DFT results

SnSb2O6 (R3, no. 146) was studied in MACE-MPA-0+D3(BJ) (machine-learned potential), where its formation energy equals -1.46 eV/atom.
WTiSi2 (tungsten titanium silicide) (Pmc21, no. 26) (+2% uniaxial strain along [001], other dimensions held) was studied in PBEsol, where its density of states within about 0.2 eV of the Fermi level equals 0.732 states/eV per atom, its energy relative to the unstrained cell equals 4.644 meV/atom and its uniaxial stress, positive in tension equals 5.313 GPa.